First-principles data

a MgHg2Se3(100) slab (Imm2, No. 44) (thickness t = 10.8 Å) was studied in PBEsol, where its electron affinity equals 4.63 eV.
Within r²SCAN, an atomically thin sheet of Pt3PdS8 (R-3m, No. 166) (N = 2 layers) is found to have an electron affinity of 5.29 eV.